First-principles data

Q: What does r²SCAN + T-matrix give for a gallium dopant on a boron site in zinc-blende BAs (neutral) (remark: not checked against measurements)?
A: The f_res,min from the phonon scattering phase shifts, sharp or broad resonance is 3.8 THz.